Simulation summary

Crystal, System, Method, Remark, Initial-state O 1s core-level binding energy shift relative to the O average in the defect-free film [eV], "Initial-state contribution to the O 1s binding energy shift, referenced to the same atom with no defect present [eV]"
low-density amorphous InGaZnO4 (4.75 g/cm³), "O atom (bonded to 1 In, 1 Ga and 1 Zn; 2.70 Å from the defect) at an O vacancy holding two H (charge +2; as one H on metal and a hydroxyl; the missing O was bonded to 2 In and 1 Zn; nearest metals In at 2.0 Å, Zn at 2.5 Å, Zn at 2.8 Å, Zn at 3.7 Å and Ga at 4.0 Å)", r2SCAN meta-GGA, "not checked against measurements; a learned potential made the glass; includes a lasting rearrangement of the glass; without the cell's charged background, about 0.2 eV higher per unit of positive charge; with the core hole its sign may differ", 0.24, 0.53